Computed values

Within r2SCAN+rVV10, an inhibitor layer of chlorotrimethylsilane (bound by SiMe3Cl → SiC3H9* + Cl*) on clean Cu(111) surface (1.48 nm² slab cell, inhibitor loading 0.7 molecules/nm²) (remark: this layer may not form) is found to have a θ_vdW of 0.29, a largest opening diameter of 6.8 Å and an average layer height above the surface, taken at the molecules' uppermost atoms of 4.1 Å.
Within r2SCAN+rVV10, an inhibitor layer of butanethiol (bound by BuSH + NH2* → C4H9S* + NH3) on NH₂-terminated α-cristobalite SiO₂(101) (4.9 NH₂/nm²) (1.63 nm² slab cell, inhibitor loading 0.6 molecules/nm²) (remark: the slab has a lower form; this layer may not form) is found to have a θ_vdW of 0.21, a largest opening diameter of 10.5 Å and an average layer height above the surface, taken at the molecules' uppermost atoms of 3.0 Å.
Within r2SCAN+rVV10, an inhibitor layer of iodoethane (bound by EtI → C2H4* + I* + ½ H2) on clean W(110) surface (1.48 nm² slab cell, inhibitor loading 0.7 molecules/nm²) (remark: the first product reacted further) is found to have a θ_vdW of 0.21, a largest opening diameter of 9.1 Å and an average layer height above the surface, taken at the molecules' uppermost atoms of 2.7 Å.
An inhibitor layer of hexafluoroacetylacetone (enol) (bound by Hhfac + OH* → C5HO2F6* + H2O) on OH-terminated amorphous Al₂O₃ (7.2 OH nm⁻²) (1.11 nm² slab cell, inhibitor loading 0.9 molecules/nm²) was studied in r2SCAN+rVV10 (remark: one patch of a glass that a learned potential made; the slab has a lower form), where its θ_vdW equals 0.38, its largest opening diameter equals 5.7 Å and its average layer height above the surface, taken at the molecules' uppermost atoms equals 3.0 Å.